{"formula": "monoclinic Tl2F3", "sg": "C2/m", "xc": "HSE", "calculated electronic band gap [eV]": 2.33}
{"formula": "tetragonal Y2RuAl", "sg": "P4/mmm", "xc": "r²SCAN", "density of states at the Fermi energy [per eV per atom]": 0.47}
{"formula": "tetragonal Cs2TaBr5Cl", "sg": "I4mm", "xc": "r²SCAN+rVV10", "total magnetic moment per atom [μB/atom]": 0.00}
{"formula": "orthorhombic Ti3Cu2Zn3", "sg": "Immm", "xc": "r²SCAN", "ρλ along the worst axis [×10⁻¹⁶ Ω m²]": 32.8}
{"formula": "monoclinic NiRuAs6", "sg": "C2/m", "xc": "r²SCAN", "average volume of nickel atoms by Bader partitioning [Å^3]": 12.2, "average volume of ruthenium atoms by Bader partitioning [Å^3]": 16.6, "average volume of arsenic atoms by Bader partitioning [Å^3]": 19.8}
{"formula": "tetragonal RaCe2CoS5", "sg": "I4/mcm", "xc": "r²SCAN", "mean net atomic charge of Ra from Bader analysis [e]": 1.56, "mean net atomic charge of Ce from Bader analysis [e]": 1.87, "mean net atomic charge of Co from Bader analysis [e]": 0.88, "mean net atomic charge of S from Bader analysis [e]": -1.24}
{"formula": "monoclinic ZrTaC", "sg": "C2/m", "xc": "r²SCAN", "heat of formation [eV per atom]": -0.66}
{"formula": "BaAu2GeSe2S2", "sg": "C2", "xc": "r²SCAN+rVV10 shifted to the HSE06 gap", "zero-frequency electronic refractive index": 2.64, "electronic part of the relative permittivity (εel)": 6.98, "real part of the complex refractive index at 589 nm": 2.90, "double refraction at long wavelengths": 0.197, "589 nm birefringence": 0.241, "direct-transition absorption onset at α = 1 × 10⁴ cm⁻¹ [eV]": 2.45}